DFT results

| Crystal | Symmetry | Theory | Remark | Energy of mixing from CaO and FeO in the Fm-3m structure [meV/atom] |
|---|---|---|---|---|
| cubic Ca3FeO4 | Pm-3m | r2SCAN | doubtful: the cell and its end members may not have kept one structure | 104.7 |